DFT results

According to PET-OMat-S (machine-learned potential), a neutral aluminum vacancy (V(Al)) (site 1 of 6) in NiCu3Al6 (space group P3m1) (30-atom cell, from the pure elements) has a formation energy of 1.46 eV.
According to SCAN+rVV10, neutral nickel on the titanium site (Ni(Ti)) in TiNiCu4Al2 (space group Pmmm) (32-atom cell, from the pure elements) (remark: doubtful: it includes the strain energy of another functional's geometry) has a formation energy of 0.39 eV.
According to r2SCAN, a neutral Y interstitial in Y4AuAl3 (space group P4/mmm) (32-atom cell, from the pure elements) (remark: doubtful) has a formation energy of 2.52 eV.
According to SevenNet-0 (machine-learned potential), a neutral manganese vacancy (V(Mn)) in MnPd5Bi (space group P4/mmm) (28-atom cell, from the pure elements) has a formation energy of 1.82 eV.
According to HSE06, a neutral nitrogen vacancy (V(N)) (next to 2 Al, 2 In and 2 Sc) in Sc2InAlN4 (space group Cmmm) (48-atom cell, from the pure elements) (remark: doubtful: it includes the strain energy of another functional's geometry) has a formation energy of 2.72 eV.
At the r2SCAN level, a neutral silicon vacancy (V(Si)) in SrSi2-type barium disilicide (24-atom cell, Si-rich) shows a formation energy of 1.04 eV.
According to LDA, a neutral carbon vacancy (V(C)) in Nb4MoCN4 (space group P3m1) (40-atom cell, from the pure elements) (remark: doubtful: it includes the strain energy of another functional's geometry) has a formation energy of 3.08 eV.
At the PET-OMat-S (machine-learned potential) level, a neutral native silicon interstitial (Si(i)) in La2Ru5Si4 (space group Fmmm) (33-atom cell, from the pure elements) shows a formation energy of 1.51 eV.
At the PET-OMat-S (machine-learned potential) level, a neutral tin vacancy (V(Sn)) (site 1 of 3) in Sn3Ge2 (space group I-4m2) (30-atom cell, Sn-rich) shows a formation energy of 1.65 eV.
According to HSE06, neutral sulfur on the tin site (S(Sn)) in Sn2HgS3 (space group I4/mmm) (30-atom cell, from the pure elements) (remark: doubtful: it includes the strain energy of another functional's geometry) has a formation energy of 1.79 eV.
At the LDA level, a neutral tantalum vacancy (V(Ta)) (14-fold site) in a sheet of Ta2Se (54-atom cell, Se-rich) (remark: doubtful: it includes the strain energy of another functional's geometry) shows a formation energy of 2.65 eV.
According to rMS-RPBEl, neutral silver on the yttrium site (Ag(Y)) (next to 5 Ag and 3 Ga) in Y4Ag3Ga (space group R-3m) (32-atom cell, from the pure elements) (remark: doubtful: it includes the strain energy of another functional's geometry) has a formation energy of 1.10 eV.
According to r²SCAN+D3(BJ), a neutral arsenic vacancy (V(As)) in AsP (space group P3m1) (36-atom cell, As-rich) has a formation energy of 2.23 eV.
At the rVV10 level, a neutral selenium vacancy (V(Se)) (site 5 of 7) in Hf2Zr2SSe7 (space group P3m1) (48-atom cell, from the pure elements) shows a formation energy of 3.74 eV.
According to r2SCAN, a neutral chlorine vacancy (V(Cl)) in Li3ClI2 (space group Imm2) (30-atom cell, from the pure elements) has a formation energy of 4.98 eV.
At the r²SCAN-L level, a neutral W-on-Rh antisite (next to 12 Rh) in WRh7 (space group Fm-3m) (32-atom cell, Rh-rich) (remark: doubtful) shows a formation energy of -0.20 eV.